Task: estimate the the study of a defect in HSE06 (on r²SCAN+rVV10's structures) result for Zn_i in beta-V2O5.
Answer: HSE06 trap depth of the deepest defect level, relative to the nearest band edge 0.47 eV